Computed values

* SnPbSi2O8 (space group Cmmm): PBEsol bulk elastic modulus 223 GPa
* PtCuPTe2 (space group Cmc21): r2SCAN E_f -0.27 eV per atom